First-principles data

Be$_2$Sn$_2$AsP$_3$ (C2) was studied in HSEsol, where its net magnetization equals 0.0 μ_B/atom.

BSe (R-3m) was studied in r²SCAN, where its net magnetization equals 0.0 μ_B/atom.

Within HSE06+D3, NaNdTi2O6 (Pmn21) (remark: 4f moments left out) is found to have a net magnetization of 0.0 μ_B/atom.

Ca$_4$InN (Cmcm) was studied in r2SCAN+rVV10 (remark: the magnetic order is undecided), where its net magnetization equals 0.0 μ_B/atom.